Computed values

At the r2SCAN+rVV10 level, tetragonal DyScSb(100) surface (space group P4/nmm, #129) (top layer DyScSb, then DyScSb) shows a surface energy γ of 1.38 J m⁻².
At the r2SCAN+rVV10 level, hexagonal HgP2(0001) surface (space group P6_3/mmc, #194) (top layer P, then P, from the bulk band edges) shows an E_vac − E_VBM of 5.06 eV.